DFT results

Interstitial Rh in monoclinic HfO2 (space group P21/c) (net spin 0 μB at charge +1 and 1 μB at charge 0) was studied in DD-r2SCAN (remark: one charge is never the lowest (negative U); such barriers missed their lab check, and real ones can be far lower), where its Marcus electron-capture barrier, q = +1 equals 0.00 eV.